Computed values

a Wulff-shaped particle of brookite (Pbca) TiO2, with water at a chemical potential of -1.0 eV from a free molecule's energy at 0 K, from bulk and surface energies alone / r2SCAN on r2SCAN+rVV10 geometries (remark: the same calculation in r2SCAN+rVV10 missed its lab check; probably wrong, as the bulk phases come out in the wrong order) / equivalent sphere diameter above which it is more stable than the rutile (P42/mnm) phase (at that phase's density) 9.3 nm
reaction 2 RuCl4(g) + 7 [Al(CH3)2Cl]2(g) → Ru2Al3(s) + 11 Al(CH3)Cl2(g) + 17 CH3(g) / rev-vdW-DF2 (remark: this method missed its lab check, putting depositions too far uphill) / ΔE_rxn (electronic) 24.71 eV / Gibbs free energy change at 200 °C for gaseous reactants and products each at 1 bar 9.15 eV / Gibbs free energy change at 300 °C for gaseous reactants and products each at 1 bar 6.33 eV / Gibbs free energy change at 400 °C for gaseous reactants and products each at 1 bar 3.54 eV
low quartz (O₂Si), As-for-O substitution, net spin 0 μB at charge +1 and 1 μB at charge 0 / DD-r2SCAN (remark: the spin is unsure; a lower electronic state was found; a lower state was found; such values missed their lab check) / emission FWHM at 0 K for electron capture in charge state +1 0.59 eV / emission FWHM at 0 K for hole capture in charge state 0 0.56 eV
elementary step OH* → H* + O* on I/Ru(0001) (I precoverage 5.9 nm⁻²), 1.02 nm² cell / r2SCAN+rVV10//rev-vdW-DF2 (remark: the same calculation in rev-vdW-DF2 missed its lab check on clean surfaces' barriers) / intrinsic activation energy of the surface step, from the adsorbed reactant 1.31 eV / Ea,rev (from separately adsorbed products) 1.60 eV / transition-state energy relative to that on the clean surface, both referenced to the gas phase 0.78 eV
InGaZnO₄ in the amorphous phase, O atom (bonded to 1 In, 2 Ga and 1 Zn; to 1 In and 2 Ga without the defect; 3.10 Å from the defect) at an O vacancy holding one H (charge -1; as H on metal; the missing O was bonded to 1 In and 2 Ga; nearest metals Ga at 1.5 Å, Zn at 1.6 Å, Zn at 2.3 Å, Ga at 2.5 Å and Ga at 3.0 Å) / r²SCAN (remark: not checked against measurements; a learned potential made the glass; metals trap two of the electrons, and in HSE06 such forms are almost never as stable as charge +1; without the cell's charged background, about 0.2 eV higher per unit of positive charge; with the core hole its sign may differ) / initial-state O 1s binding energy relative to the average for oxygen in the defect-free film 0.29 eV / O 1s binding energy shift in the initial-state approximation, relative to the same atom without the defect -0.25 eV
Sn3 cluster adsorbed on clean AlN(101̄0), lowest form found, unreacted with the surface / rev-vdW-DF2 (remark: the same calculation in r2SCAN+rVV10 missed its lab check; the program warned about an electronic state) / per-atom atomization energy of the supported cluster, to free atoms and the bare surface 3.30 eV
CN adlayer on the Si-terminated HfSi(210) surface (b < c < a), 1.07 nm² cell / rev-vdW-DF2 (remark: not checked against measurements; the surface itself rearranges; at best metastable in rev-vdW-DF2) / adlayer energy of formation normalized per adsorbate, 9.4 adsorbates per nm², reference gases CH₄, NH₃ and H₂ 2.58 eV
hydroxyl-covered monoclinic HfO₂(1̄11) with OH densities of 2.3 nm⁻² (terminal) and 2.3 nm⁻² (bridging), Ti atom (bonded to 4 Cl, and to O of the surface) of intact adsorbed TiCl4, coverage 0.76 per nm² / HSE06 ΔSCF on r2SCAN+rVV10 geometries (remark: not checked against measurements; a bond of the surface opens; less sure, as electrons probably drifted into a level that the hole pulls down; less sure for a transition metal in a compound) / Ti 2p3/2 core-level shift with respect to Ti bound to 4 Cl atoms in gaseous TiCl₄ -1.72 eV
a-GaZnO (Ga:Zn = 1:5), Zn atom (with a share of the trapped electrons; neighbours O at 1.95, 1.98 and 2.08 Å; nearest metal Ga at 2.40 Å; 4.55 Å from the defect) at interstitial H (charge -1; as a hydroxyl; nearest metals Zn at 2.2 Å, Ga at 2.3 Å, Zn at 2.5 Å, Zn at 2.6 Å and Zn at 2.7 Å) / LAK ΔSCF on r2SCAN geometries (remark: not checked against measurements; a learned potential made the glass; metals trap two of the electrons, and in HSE06 such forms are almost never as stable as charge +1; includes a lasting rearrangement of the glass; without the cell's charged background, about 0.2 eV higher per unit of positive charge) / XPS chemical shift ΔEb of the Zn 2p level relative to its mean in the defect-free film -0.17 eV
body-centered cubic Mo, complex formed by substitutional Re and the vacancy, in the lowest form on its migration path / r²SCAN (remark: a rival form or path lies close; the same calculation in PBEsol missed its lab check) / algebraically smallest eigenvalue of Pij, the elastic dipole tensor (positive if the crystal expands) -11.5 eV / intermediate eigenvalue of the elastic dipole tensor (positive for lattice expansion) -11.5 eV / largest principal value of the elastic dipole tensor (positive for lattice expansion) -10.6 eV
bare Si(100) p(2×2) surface with tilted dimers, C atom (in C3H8N; bonded to 3 H and C) of the adsorbed product of the step Hf(NEtMe)4 → Hf(NEtMe)3* + NEtMe*, coverage 0.85 per nm² / r2SCAN ΔSCF on r2SCAN+rVV10 geometries (remark: not checked against measurements; the product may have lower forms) / ΔBE(C 1s) vs. C bonded to 3 H and 1 C in Hf(NEtMe)4(g) -0.23 eV / initial-state part of the C 1s shift (relative to C bonded to 3 H and C in gaseous Hf(NEtMe)4) 1.27 eV / final-state (screening) part of the C 1s shift (relative to C bonded to 3 H and C in gaseous Hf(NEtMe)4) -1.50 eV
gas-phase DEA reaction RhOCl + e⁻ → RhCl + O⁻ / B2GP-PLYP-D3(BJ)//ωB97X-D3(BJ) (remark: not checked against measurements) / thermodynamic threshold (T = 0 K) 2.67 eV
a-InGaO (In:Ga = 1:2), Ga atom (bonded to 5 O at 1.85 to 2.03 Å), defect-free, quenched sample 2 / LAK on r2SCAN geometries (remark: such values missed their lab check; a learned potential made the glass; the sign means little, as η is near 1) / C_Q(⁷¹Ga) 9.3 MHz
an O vacancy near the interface of Hf0.5Zr0.5O2/SiO2 on Si(001), 0.1 Å into the amorphous Hf0.5Zr0.5O2 from interface 2, the first interface of SiO2 with Hf0.5Zr0.5O2, total charge +1, reaction: H in the O vacancy → the vacancy + H on a nearby anion / r²SCAN (remark: one path at one site in one model; the products have a lower arrangement; not checked against measurements) / backward barrier 0.47 eV / ΔE_rxn 1.40 eV
the gas-phase protolysis WOCl4 + HI → WOCl3I + HCl / ωB97X-D3(BJ) / ΔS‡(298 K, 1 bar) relative to separated reactants on the singlet surface -146.9 J/(mol K) / zero-point energy of the singlet transition state relative to the separated reactants -1.6 kJ/mol
gaseous InCl2(OSiH3), name: dichloro(siloxo)indium / CCSD(T)//ωB97X-D3(BJ) (remark: not checked against measurements; the ion is at best metastable) / adiabatic ionization potential 10.11 eV
neutral Ru atom interacting with a neutral Sn atom in vacuum, lowest electronic state found, head-on collision, by centre-of-mass energy / scalar-relativistic MP2 (remark: not checked against measurements; far from CCSD(T), as second order isn't enough) / minimum internuclear distance at a collision energy of 1 eV 1.852 Å / minimum internuclear distance at a collision energy of 3 eV 1.806 Å / minimum internuclear distance at a collision energy of 10 eV 1.663 Å
reaction cyclo[C(CH2CH3)(Si)CHCHCHCH]* → (EtCp)* + Si* on Si-terminated IrSi(011) (axes b < a < c) / optB88-vdW//rev-vdW-DF2 (remark: not checked against measurements) / reaction energy E_rxn, non-interacting separate adsorbates -0.07 eV
OH/4H-SiC(0001) (one OH on every first-layer Si), MoCl5 adsorbed, 0.98 nm² cell / transition-state theory on optB88-vdW//r2SCAN+rVV10 (remark: not checked against measurements; on the hexagonally stacked one of this polytype's two terraces) / 150 °C rate constant for desorption as the intact molecule, as log10(k/s⁻¹) 11.0 / 250 °C rate constant for desorption as the intact molecule, as log10(k/s⁻¹) 12.1 / 350 °C rate constant for desorption as the intact molecule, as log10(k/s⁻¹) 12.9
Al₃Ti (I4/mmm, #139), vacancy-assisted In migration, on Al's site, paired with a vacancy of Al / RPBE on r2SCAN geometries (remark: not checked against measurements) / Eb(solute–vacancy), with Eb > 0 for attraction 0.18 eV
amorphous InGaZnO_x (In/Ga/Zn molar ratio 1/4/1), O atom (bonded to 2 Ga and 1 Zn; 2.93 Å from the defect) at interstitial H (charge -1; as H on metal; nearest metals Ga at 1.6 Å, Ga at 2.5 Å, In at 2.7 Å, Ga at 2.9 Å and Ga at 3.4 Å) / r²SCAN (remark: not checked against measurements; a learned potential made the glass; usually not the lowest form at this charge; without the cell's charged background, about 0.2 eV higher per unit of positive charge; with the core hole its sign may differ) / initial-state O 1s binding energy relative to the average for oxygen in the defect-free film 0.01 eV / O 1s binding energy shift in the initial-state approximation, relative to the same atom without the defect -0.05 eV
Fe atom at an interstitial site inside a suspended 1T-SnS₂ monolayer / HSE06 (remark: the same atoms are lower as another defect; not checked against measurements) / binding energy of the free neutral atom to the sheet (positive if bound) 1.94 eV
orthorhombic Pca2_1 ZrO₂:Ge with Ge on 6.25% of cation sites and the dopants put into adjacent cation planes in turn, the planes normal to the polar phase's c axis, stress-free, Zr30Ge2O64 cell / r²SCAN / average clamped static dielectric constant 29.1 / static dielectric tensor component ε11 at fixed strain, with 1 along the long axis a 20.9 / static dielectric constant along b at fixed strain 31.1 / static dielectric tensor component ε33 at fixed strain, with 3 along the polar axis c 35.5
dipolar dissociation (DD) channel e⁻ + ZnH(SiH₃) → [SiH₃]⁻ + [ZnH]⁺ + e⁻ (gas phase) / CCSD(T)//ωB97X-D3(BJ) (remark: not checked against measurements) / thermodynamic threshold (T = 0 K) 9.43 eV